First-principles data

| Compound | System | Method | Remark | Average interatomic distance in the bonds that stretch [Å] |
|---|---|---|---|---|
| amorphous SiO2 with 4.1 OH per nm² | band of the antisymmetric C-H stretch of CH3 bonded to C (4 modes per cell) at the reacting site after the step O-H* + SiMe3(NEt2) → O-SiMe2(NEt2)* + CH4, 1.5 nm² cell | rev-vdW-DF2 | one small patch, and a learned potential made the glass; the product may have lower forms | 1.101 |